First-principles data

[LAK] L12 PtNi₃ (Pm-3m, No. 221): electronic density of states near the Fermi level (within about 0.2 eV) = 1.113 states/eV per atom, average band velocity magnitude at E_F = 2.942 10⁵ m/s, spin polarisation in the vicinity of the Fermi level = -75.05 %, largest atomic spin magnetic moment = 0.979 Bohr magnetons
[PBE] hexagonal PtPb: lowest optical phonon frequency at Γ (imaginary shown as negative) = 69.89 cm-1
[r²SCAN] ordered W₀.₅Mo₀.₅N (Pmc2₁, No. 26), (100) plane strained biaxially by -3%: electronic density of states near the Fermi level (within about 0.2 eV) = 0.329 states/eV per atom, strain-induced change in total energy = 46.44 meV/atom, mean in-plane normal stress in the tension-positive convention = -25.32 GPa
[HSE06] ordered CuSn₀.₅Ge₀.₅O₃ (R3, No. 146), external pressure of 4 GPa: largest atomic spin magnetic moment = 0.741 Bohr magnetons
[r²SCAN] MnFe₂Ni₉ (Cmmm, No. 65), external pressure of 6 GPa: theoretical band gap = 0.0 eV
[PBEsol] CdZnPbGeO₆ (R3, No. 146), with the lattice vectors of CdZnSnGeO₆: avg. NN distance r_NN = 1.965 angstrom, ⟨d_NN⟩ (Pb site, 6-fold coordination) = 2.166 angstrom
[PET-OMat-S (machine-learned potential)] InAlPSb (Pmm2), +2.4% uniaxial strain along [001]: lowest optical phonon frequency at Γ (imaginary shown as negative) = 65.69 cm-1
[MACE-MPA-0 (machine-learned potential)] TiSiC2 (P3m1): Hill-averaged shear modulus G_H = 66.29 GPa, isotropic Young's modulus in the Voigt–Reuss–Hill (VRH) scheme = 175.5 GPa, single-crystal elastic constant C11 = 296.6 GPa, single-crystal elastic constant C12 = 152.8 GPa, single-crystal elastic constant C13 = 90.65 GPa, single-crystal elastic constant C33 = 251.6 GPa
[r²SCAN] VTiCN (R3m, No. 160), uniaxially strained by +2.4% along [0001]: unit-cell parameter a = 2.953 angstrom, cell parameter along the c axis = 14.97 angstrom, mass per unit volume = 5.502 g/cc, avg. NN distance r_NN = 2.093 angstrom, shortest V nearest-neighbour distance = 2.064 angstrom, distance from V to its farthest first-shell neighbor = 2.129 angstrom
[GFN1-xTB (tight binding)] GaB3N2P2 (P3m1): average volume per atom = 12 Å³ per atom
[PBE] HfTi2 (C2/m), +1.2% uniaxial strain along [001]: distance from Hf to its farthest first-shell neighbor = 3.133 angstrom, strain averaged over the two transverse directions = -0.377 %
[PBE] zincblende gallium arsenide, (001) plane strained biaxially by +1.5%: mass per unit volume = 4.974 g/cc, avg. NN distance r_NN = 2.503 angstrom, shortest As nearest-neighbour distance = 2.503 angstrom, distance from As to its farthest first-shell neighbor = 2.503 angstrom, (001) out-of-plane strain = -1.234 %; vs measured: unstrained GaAs (F-43m): density 5.32 g/cm³ (semi-insulating)
[PBE] ordered K₁.₅Na₀.₅CrO₄ (P-3m1, No. 164), external pressure of 1.5 GPa: unit-cell parameter a = 5.853 angstrom, cell parameter along the c axis = 7.521 angstrom, mass per unit volume = 2.770 g/cc, avg. NN distance r_NN = 1.925 angstrom, shortest Cr nearest-neighbour distance = 1.635 angstrom, distance from Cr to its farthest first-shell neighbor = 1.663 angstrom; vs measured: K1.5Na0.5CrO4 (P-3m1) at ambient pressure: a = 5.858, c = 7.523 Å; K1.5Na0.5CrO4 (hexagonal, P-3m1) at ambient pressure: density 2.767 g/cm³
[PET-OMAD-S (machine-learned potential)] SnSi₁₃ (R3, No. 146): formation energy from the elements = 0.0 eV atom⁻¹
[SCAN] PbSiS₃ (R3c, No. 161), uniaxially strained by -1% along [0001]: theoretical minimum vertical band gap = 1.586 eV
[PBE+SOC] ordered Hf₀.₅Zr₀.₅S₂, atomically thin sheet, ε_yy = +3%, other strain components zero, y in-plane and ⊥ shortest lattice vector: CBM depth below vacuum = 5.2 eV